{"formula": "AlMgPd5", "sg": "No. 123", "xc": "r²SCAN", "mean Bader charge (Mg) [e]": 1.61, "mean Bader charge (Pd) [e]": -0.72, "mean Bader charge (Al) [e]": 1.99}
{"formula": "δ-ZnAu2(CN)4", "sg": "C2/c", "xc": "r²SCAN", "mean Bader charge (Zn) [e]": 1.39, "mean Bader charge (Au) [e]": 0.35, "mean Bader charge (C) [e]": 0.94, "mean Bader charge (N) [e]": -1.46}
{"formula": "In2LaMg6", "sg": "No. 123", "xc": "r²SCAN", "mean Bader charge (La) [e]": 1.41, "mean Bader charge (Mg) [e]": 0.52, "mean Bader charge (In) [e]": -2.28}
{"formula": "antimony selenide (Sb2Se3)", "sg": "No. 14", "xc": "r²SCAN+rVV10", "mean Bader charge (Sb) [e]": 0.95, "mean Bader charge (Se) [e]": -0.63}
{"formula": "NbTe4Zr2", "sg": "No. 12", "xc": "r²SCAN+rVV10", "mean Bader charge (Zr) [e]": 1.53, "mean Bader charge (Nb) [e]": 1.04, "mean Bader charge (Te) [e]": -1.03}
{"formula": "Sr2Rh2Ga", "sg": "Immm", "xc": "r²SCAN", "mean Bader charge (Sr) [e]": 1.26, "mean Bader charge (Rh) [e]": -1.25, "mean Bader charge (Ga) [e]": -0.02}
{"formula": "InMnNNi2", "sg": "No. 123", "xc": "r²SCAN", "mean Bader charge (Mn) [e]": 0.85, "mean Bader charge (Ni) [e]": 0.16, "mean Bader charge (In) [e]": 0.20, "mean Bader charge (N) [e]": -1.38}
{"formula": "Cr3Li2N6Pa", "sg": "No. 12", "xc": "r²SCAN", "mean Bader charge (Li) [e]": 0.89, "mean Bader charge (Cr) [e]": 1.67, "mean Bader charge (Pa) [e]": 2.46, "mean Bader charge (N) [e]": -1.54}
{"formula": "C7H10F6O3", "sg": "P21", "xc": "r²SCAN+rVV10", "mean Bader charge (C) [e]": 0.76, "mean Bader charge (H) [e]": 0.23, "mean Bader charge (O) [e]": -1.19, "mean Bader charge (F) [e]": -0.68}
{"formula": "Nb3AuC", "sg": "Cmcm", "xc": "r²SCAN", "mean Bader charge (Nb) [e]": 1.20, "mean Bader charge (Au) [e]": -1.64, "mean Bader charge (C) [e]": -1.97}
{"formula": "Hf4FeBi2", "sg": "I4/mcm", "xc": "r²SCAN", "mean Bader charge (Hf) [e]": 1.07, "mean Bader charge (Fe) [e]": -1.77, "mean Bader charge (Bi) [e]": -1.25}
{"formula": "B6FLiO9", "sg": "No. 33", "xc": "r²SCAN", "mean Bader charge (Li) [e]": 0.91, "mean Bader charge (B) [e]": 2.44, "mean Bader charge (O) [e]": -1.63, "mean Bader charge (F) [e]": -0.87}
{"formula": "CuMg2Pd", "sg": "No. 123", "xc": "r²SCAN", "mean Bader charge (Mg) [e]": 1.57, "mean Bader charge (Pd) [e]": -1.72, "mean Bader charge (Cu) [e]": -1.42}
{"formula": "Bi3CoZr5", "sg": "No. 193", "xc": "r²SCAN", "mean Bader charge (Zr) [e]": 1.14, "mean Bader charge (Co) [e]": -1.50, "mean Bader charge (Bi) [e]": -1.40}
{"formula": "MgPt2Zn3", "sg": "No. 191", "xc": "r²SCAN", "mean Bader charge (Mg) [e]": 1.61, "mean Bader charge (Pt) [e]": -1.33, "mean Bader charge (Zn) [e]": 0.35}
{"formula": "Pt4Cu3Al2", "sg": "P-3m1", "xc": "r²SCAN", "mean Bader charge (Pt) [e]": -1.24, "mean Bader charge (Cu) [e]": 0.21, "mean Bader charge (Al) [e]": 2.17}
{"formula": "Au2Pt7Y3", "sg": "No. 166", "xc": "r²SCAN", "mean Bader charge (Y) [e]": 1.85, "mean Bader charge (Pt) [e]": -0.67, "mean Bader charge (Au) [e]": -0.44}
{"formula": "Ga2HfMn", "sg": "No. 62", "xc": "r²SCAN", "mean Bader charge (Hf) [e]": 1.33, "mean Bader charge (Mn) [e]": 0.05, "mean Bader charge (Ga) [e]": -0.69}
{"formula": "TlSrInTe3", "sg": "Cmcm", "xc": "r²SCAN+rVV10", "mean Bader charge (Tl) [e]": 0.52, "mean Bader charge (Sr) [e]": 1.47, "mean Bader charge (In) [e]": 0.70, "mean Bader charge (Te) [e]": -0.89}
{"formula": "AlAuY2", "sg": "No. 38", "xc": "r²SCAN", "mean Bader charge (Y) [e]": 1.60, "mean Bader charge (Au) [e]": -2.35, "mean Bader charge (Al) [e]": -0.86}
{"formula": "Na2CoPdO4", "sg": "P2/m", "xc": "r²SCAN+U", "mean Bader charge (Na) [e]": 0.87, "mean Bader charge (Co) [e]": 1.51, "mean Bader charge (Pd) [e]": 1.16, "mean Bader charge (O) [e]": -1.10}
{"formula": "Ni7P4Sc3", "sg": "No. 12", "xc": "r²SCAN", "mean Bader charge (Sc) [e]": 1.61, "mean Bader charge (Ni) [e]": -0.15, "mean Bader charge (P) [e]": -0.95}
{"formula": "C4H12CaO10", "sg": "No. 2", "xc": "r²SCAN+rVV10", "mean Bader charge (Ca) [e]": 1.68, "mean Bader charge (H) [e]": 0.54, "mean Bader charge (C) [e]": 1.13, "mean Bader charge (O) [e]": -1.26}
{"formula": "Cs2F6U", "sg": "No. 71", "xc": "r²SCAN+U", "mean Bader charge (Cs) [e]": 0.93, "mean Bader charge (U) [e]": 2.88, "mean Bader charge (F) [e]": -0.79}